DFT results

Formula & System & Theory & Remark & C_Q(¹⁷O) [MHz] \\
\hline
low-density amorphous InGaZnO$_{4}$ (5.53 g/cm³) & O atom (bonded to 1 In, 1 Ga and 1 Zn; to 2 In, 1 Ga and 1 Zn without the defect; 2.95 Å from the defect) at an O vacancy (charge 0; the missing O was bonded to 1 In and 2 Ga; nearest metals Ga at 1.6 Å, In at 1.7 Å, Ga at 2.5 Å, Zn at 3.0 Å and Ga at 3.5 Å) & LAK on r²SCAN geometries & such values missed their lab check; a learned potential made the glass & 3.33 \\